We ran r²SCAN+rVV10 on melt-quenched amorphous Se-Sb-Sn (35 at.% Sb and 15 at.% Sn, balance Se) (remark: a learned potential made the glass) and found that its density is 5.478 g/cm³, its Young's modulus is 23.7 GPa, its mean coordination is 2.79, its mean bond length is 2.739 Å and its formation energy is -0.197 eV/atom.
When a-Cu-Zr-P-Pt (19 at.% Zr, 18 at.% P and 18 at.% Pt, balance Cu) is calculated with r2SCAN meta-GGA (remark: a learned potential made the glass), the density is 9.620 g/cm³, the mean coordination is 11.2, the mean bond length is 2.702 Å and the formation energy is -0.487 eV/atom.
We ran r2SCAN meta-GGA on amorphous Sb17Ge6Se77 (remark: a learned potential made the glass) and found that its static dielectric constant is 15.4.
When melt-quenched amorphous Se-Sb-As (25 at.% Sb and 5 at.% As, balance Se) is calculated with r²SCAN+rVV10 (remark: a learned potential made the glass), the density is 4.938 g/cm³, the Young's modulus is 16.9 GPa, the mean bond length is 2.564 Å and the formation energy is -0.0893 eV/atom.
When melt-quenched amorphous AlSiON (25.4 at.% Al, 16.9 at.% Si, 28.8 at.% O and 28.8 at.% N) is calculated with r²SCAN+rVV10 (remark: a learned potential made the glass), the density is 3.036 g/cm³, the Young's modulus is 187 GPa, the mean coordination of the cations is 4.19, the mean bond length is 1.793 Å and the formation energy is -2.12 eV/atom.
When amorphous As24Ge20S56 is calculated with a learned potential, the density is 2.964 g/cm³, the number density is 35.38 atoms/nm³ and the mean coordination is 2.646.
When amorphous B42Si33Li25 oxide is calculated with r²SCAN+rVV10 (remark: a learned potential made the glass), the density is 2.206 g/cm³, the Young's modulus is 53.7 GPa, the mean coordination of the cations is 3.65, the mean bond length is 1.641 Å and the formation energy is -2.69 eV/atom.
We ran r²SCAN+rVV10 on Zn-Ge-W-Ga-O glass (cation ratio Zn:Ge:W:Ga = 38:30:20:12) (remark: a learned potential made the glass) and found that its density is 5.361 g/cm³, its Young's modulus is 66.4 GPa, its mean coordination of the cations is 4.51, its mean bond length is 1.878 Å and its formation energy is -1.86 eV/atom.
When melt-quenched amorphous aluminum boron zirconium silicon oxide (Al$_{0.43}$B$_{0.29}$Zr$_{0.19}$Si$_{0.09}$O$_{1.64}$) is calculated with r²SCAN with HSE06's shift (remark: a learned potential made the glass), the theoretical Tauc gap is 5.65 eV and the refractive index at 633 nm is 1.713.
When a-Ni-B-Nb (38 at.% B and 12 at.% Nb, balance Ni) is calculated with r2SCAN meta-GGA (remark: a learned potential made the glass), the density is 7.724 g/cm³, the mean coordination is 11.4, the mean bond length is 2.368 Å and the formation energy is -0.234 eV/atom.
When melt-quenched amorphous Mo-Si-N (24 at.% Si and 5 at.% N, balance Mo) is calculated with r2SCAN meta-GGA (remark: a learned potential made the glass), the density is 8.504 g/cm³, the mean coordination is 12.0, the mean bond length is 2.783 Å and the formation energy is -0.0438 eV/atom.
We ran r²SCAN+rVV10 on melt-quenched amorphous As-Te-Ge (30 at.% Te and 24 at.% Ge, balance As) (remark: a learned potential made the glass) and found that its density is 5.157 g/cm³, its Young's modulus is 28.6 GPa, its mean coordination is 2.94, its mean bond length is 2.558 Å and its formation energy is 0.0863 eV/atom.
When amorphous Sb50Ge17Se33 is calculated with r²SCAN+rVV10 (remark: a learned potential made the glass), the density is 5.499 g/cm³, the Young's modulus is 27.0 GPa, the mean coordination is 2.90, the mean bond length is 2.686 Å and the formation energy is -0.0269 eV/atom.
When melt-quenched amorphous silicon lanthanum strontium oxide (Si$_{0.56}$La$_{0.35}$Sr$_{0.09}$O$_{1.735}$) is calculated with r²SCAN+rVV10 (remark: a learned potential made the glass), the density is 4.267 g/cm³, the Young's modulus is 71.8 GPa, the mean coordination of the cations is 5.46, the mean bond length is 2.167 Å and the formation energy is -3.34 eV/atom.
We ran r²SCAN+rVV10 on amorphous Ta58Sr42 oxide (remark: a learned potential made the glass) and found that its density is 6.626 g/cm³, its Young's modulus is 64.8 GPa, its mean coordination of the cations is 6.27, its mean bond length is 2.270 Å and its formation energy is -3.21 eV/atom.
We ran r²SCAN with HSE06's shift on melt-quenched amorphous SiB$_{6.333}$C$_{6.667}$N$_{2.667}$ (3.247 g/cc) (remark: a learned potential made the glass; this method failed a lab check: refractive index) and found that its refractive index at 633 nm is 3.069.
When melt-quenched amorphous zinc germanium tin oxide (Zn$_{0.53}$Ge$_{0.3}$Sn$_{0.17}$O$_{1.47}$) is calculated with r²SCAN with HSE06's shift (remark: a learned potential made the glass), the refractive index at 633 nm is 1.931.
We ran r²SCAN with HSE06's shift on melt-quenched amorphous zirconium lead oxide (Zr$_{0.51}$Pb$_{0.49}$O$_{1.51}$) (remark: a learned potential made the glass) and found that its theoretical Tauc gap is 3.25 eV and its refractive index at 633 nm is 2.282.
We ran r²SCAN+D3 on amorphous Ge34S66 (remark: a learned potential made the glass) and found that its theoretical gap without tail states is 2.21 eV.
We ran r²SCAN with HSE06's shift on melt-quenched amorphous gallium zinc magnesium tin oxide (Ga$_{0.55}$Zn$_{0.17}$Mg$_{0.15}$Sn$_{0.13}$O$_{1.405}$) (remark: a learned potential made the glass) and found that its refractive index at 633 nm is 1.904.
We ran r2SCAN meta-GGA on melt-quenched amorphous zinc tin hafnium oxide (Zn$_{0.68}$Sn$_{0.2}$Hf$_{0.12}$O$_{1.32}$) (remark: a learned potential made the glass) and found that its static dielectric constant is 15.7.
When melt-quenched amorphous lanthanum niobium titanium oxide (La$_{0.54}$Nb$_{0.36}$Ti$_{0.1}$O$_{1.91}$) is calculated with r²SCAN+rVV10 (remark: a learned potential made the glass), the density is 5.518 g/cm³, the Young's modulus is 81.5 GPa, the mean coordination of the cations is 6.54, the mean bond length is 2.285 Å and the formation energy is -3.43 eV/atom.
We ran r2SCAN meta-GGA on melt-quenched amorphous SiZrON (31.9 at.% Si, 8.5 at.% Zr, 17.3 at.% O and 42.3 at.% N) (remark: a learned potential made the glass) and found that its static dielectric constant is 10.7.
We ran r2SCAN meta-GGA on melt-quenched amorphous tantalum lanthanum niobium oxide (Ta$_{0.52}$La$_{0.25}$Nb$_{0.23}$O$_{2.25}$) (remark: a learned potential made the glass) and found that its static dielectric constant is 20.6.